Task: estimate the r2SCAN result for BiIn$_{2}$WO$_{8}$ (Cmmm).
Answer: minimum W–O interatomic distance 1.93 Å, minimum Bi–O interatomic distance 2.12 Å and minimum In–O interatomic distance 2.13 Å

Task: estimate the r2SCAN result for V3W3B4 (Amm2).
Answer: distance between nearest boron atoms 1.82 Å, minimum V–B interatomic distance 2.30 Å and minimum W–B interatomic distance 2.33 Å

Task: estimate the r2SCAN result for ordered Sr$_{0.5}$Ca$_{0.5}$Pd$_{2}$Sn (P$\bar{6}$m2).
Answer: minimum Pd–Sn interatomic distance 2.71 Å, minimum Ca–Pd interatomic distance 2.89 Å and minimum Sr–Pd interatomic distance 3.15 Å

Q: What does r2SCAN give for NbFe$_{4}$Ru (F$\bar{4}$3m)?
A: The distance between nearest iron atoms is 2.40 Å, the minimum Fe–Ru interatomic distance is 2.82 Å and the minimum Nb–Fe interatomic distance is 2.82 Å.

Task: estimate the r2SCAN result for Ta2Al (I41/amd).
Answer: minimum Ta–Al interatomic distance 2.81 Å and distance between nearest tantalum atoms 2.81 Å

Q: What does r²SCAN+U give for BaFeSn2F8 (P-1)?
A: The minimum Fe–F interatomic distance is 1.96 Å, the minimum Sn–F interatomic distance is 2.08 Å and the minimum Ba–F interatomic distance is 2.64 Å.

Task: estimate the r2SCAN result for WPd$_{6}$Pt (Amm2).
Answer: minimum W–Pt interatomic distance 2.71 Å, minimum Pd–Pt interatomic distance 2.72 Å and distance between nearest palladium atoms 2.73 Å

Q: What does r2SCAN give for Sr$_{2}$Rh$_{5}$Zn$_{5}$ (Pmmm)?
A: The minimum Rh–Zn interatomic distance is 2.52 Å, the distance between nearest zinc atoms is 2.59 Å and the minimum Sr–Zn interatomic distance is 3.01 Å.

Q: What does r2SCAN give for Y$_{6}$FePd$_{2}$ (P2$_{1}$/c)?
A: The minimum Y–Fe interatomic distance is 2.63 Å and the minimum Y–Pd interatomic distance is 2.86 Å.

Q: What does r²SCAN+rVV10 give for C$_{8}$H$_{9}$BrN$_{2}$O$_{4}$ (P$\bar{1}$)?
A: The minimum C–Br interatomic distance is 1.87 Å.

Task: estimate the r2SCAN result for Ti$_{4}$Pd$_{2}$In$_{5}$ (P2/m).
Answer: minimum Ti–Pd interatomic distance 2.67 Å, minimum Pd–In interatomic distance 2.79 Å and minimum Ti–In interatomic distance 2.94 Å

Task: estimate the r2SCAN result for KScCu$_{2}$P$_{2}$ (P$\bar{3}$m1).
Answer: minimum Cu–P interatomic distance 2.27 Å, minimum Sc–P interatomic distance 2.81 Å and minimum K–Cu interatomic distance 3.39 Å